First-principles data

| Formula | Space group | System | Functional | Strain perpendicular to the (0001) plane [%] |
|---|---|---|---|---|
| trigonal TaMoS3Se | P3m1 | -0.8% biaxial strain in the (0001) plane | rev-vdW-DF2 | 0.228 |
| CrNbCSi | R3m | +1% biaxial strain in the (0001) plane | DFT (PBEsol) | -0.885 |
| hexagonal YSeH | P-6m2 | +0.5% biaxial strain in the (0001) plane | DFT (PBE) | -0.188 |
| Zn2SSe | P3m1 | -0.8% biaxial strain in the (0001) plane | r2SCAN meta-GGA | 0.440 |
| trigonal ScGe2InTe5 | P3m1 | +1% biaxial strain in the (0001) plane | rVV10 | -0.853 |
| 2H-WSe2 | - | +2% biaxial strain in the (0001) plane | PBE+D3(BJ) | -0.744 |
| rhombohedral ordered Sc0.5Ga0.5N | R-3m | -1% biaxial strain in the (0001) plane | DFT (PBEsol) | 0.487 |
| trigonal Zr2Nb6C3N5 | P3m1 | +3% biaxial strain in the (0001) plane | DFT (PBE) | -2.329 |
| rhombohedral ordered PbS0.5Se0.5 | R-3m | +1.5% biaxial strain in the (0001) plane | DFT (PBE) | -1.506 |
| trigonal ordered W0.5Mo0.5Se1.75Te0.25 | P3m1 | -4.5% biaxial strain in the (0001) plane | PBE+D3(BJ) | 1.922 |
| trigonal Ge2V2Te5 | P-3m1 | -1.5% biaxial strain in the (0001) plane | rVV10 | 1.381 |
| hexagonal CaPt2Al9 intermetallic | P6/mmm | +2% biaxial strain in the (0001) plane | DFT (PBE) | -2.884 |
| trigonal In2Al4N5Sb | P3m1 | -1% biaxial strain in the (0001) plane | rev-vdW-DF2 | 0.363 |
| TiNb3C2N2 | P3m1 | +1% biaxial strain in the (0001) plane | r2SCAN meta-GGA | -0.300 |
| SiP2O7 | P63/m | -1% biaxial strain in the (0001) plane | DFT (PBEsol) | 0.287 |
| corundum-type Ga2O3 | - | -0.8% biaxial strain in the (0001) plane | DFT (PBEsol) | 0.609 |